Q: What does rVV10 give for AlGeTe3 (P-31m) (remark: without LO-TO splitting)?
A: The maximum zone-center phonon frequency (no LO-TO splitting) is 266 cm^-1.

Task: estimate the TM result for Ti5Al (Cmmm).
Answer: density of states within about 0.4 eV of the Fermi energy 1.246 states/eV per atom